First-principles data

Within HSE06, Al$_\text{Ti}$–N$_\text{O}$ in anatase (TiO$_2$) (lowest formation energy configuration for each q) (remark: not checked against measurements) is found to have an algebraically smallest eigenvalue of P$_{ij}$, the elastic dipole tensor, in the +4 charge state with E$_F$ at the valence-band edge (positive if the crystal expands) of 15.7 eV, a middle eigenvalue of the elastic dipole tensor, charge state +4, E$_F$ at the valence band maximum (positive for lattice expansion) of 22.3 eV and a maximum principal elastic dipole, charge +4, E$_F$ − E$_{VBM}$ = 0 (positive for expansion) of 28.8 eV.